Q: What does PET-MAD-S 1.6 (machine-learned potential) give for KNaH2Te2 (Pm)?
A: The mean atomic volume is 27.4 A^3/atom.